Calculated properties

DFT (r2SCAN) gives BaGaPt2 (R-3m, No. 166) a nearest-neighbour bond length d(Pt–Ga) of 2.60 Å and a nearest-neighbour bond length d(Ba–Pt) of 3.32 Å. DFT (r2SCAN) predicts that ZrTi2Ni6 (P-1) has a NN Ni–Ni separation of 2.46 Å, a nearest-neighbour bond length d(Ti–Ni) of 2.46 Å and a nearest-neighbour bond length d(Zr–Ni) of 2.57 Å. DFT (r2SCAN) gives HfRhTi (I4mm, No. 107) a nearest-neighbour bond length d(Ti–Rh) of 2.71 Å and a nearest-neighbour bond length d(Hf–Rh) of 2.80 Å. r2SCAN+rVV10 predicts that C14H17FN2O2S (P21, No. 4) has a nearest-neighbour bond length d(C–H) of 1.08 Å, a nearest-neighbour bond length d(C–O) of 1.22 Å, a nearest-neighbour bond length d(C–F) of 1.35 Å, a nearest-neighbour bond length d(C–N) of 1.37 Å, a NN C–C separation of 1.38 Å and a nearest-neighbour bond length d(O–S) of 1.49 Å.